First-principles data

K2CaZrSe4 in C2/c was studied in r²SCAN+rVV10, where its density ρ equals 3.97 g/cm³, its energy relative to competing phases equals -20 meV per atom and its atomisation energy per atom equals 4.40 eV/atom.